the UCoAl(10-10) surface (P-62m, hexagonal) (slab thickness = 5.6 Å) was studied in PBEsol, where its work function equals 3.10 eV.

The (100) surface of MgMnP (P4/nmm) (7.4 Å film) was studied in LDA, where its work function equals 4.36 eV.